triclinic LuSc22MoSe24S24 (P1, triclinic) by HSEsol => density 4.35 g/cm³, energy above competing phases 78 meV/atom